First-principles data

According to r²SCAN, vanadium monosulfide in P63/mmc has a ΔH_f of -1.31 eV/atom. In experiments on it, the formation enthalpy is -188 kJ/mol (B8, 298 K).

At the r²SCAN+rVV10 level, Be2PoTe in P-4m2 shows a net magnetization of 0.00 μB per atom.

At the r²SCAN level, the (21-31) surface of Ca2MgPd3 in R-3m shows a work function Φ of 3.07 eV.

At the r²SCAN level, the (10-10) surface of Ga3ScS6 in P-31c shows a specific surface energy of 0.39 J m-2.

At the r²SCAN level, the (11-2) surface of Ca2Ba3Ge2N6 in C2/m shows a specific surface energy of 0.68 J m-2.

At the r²SCAN level, SrCs2GeO4 in I-4 shows an optical dielectric constant calculated with r2SCAN of 2.97.

At the r²SCAN level, LiC6 in R-3m shows a net magnetization of 0.00 μB per atom.

According to r²SCAN, Al6O19P4 in C2 (remark: without LO-TO splitting) has a highest phonon wavenumber at q = 0 (without LO–TO splitting) of 1238 cm⁻¹.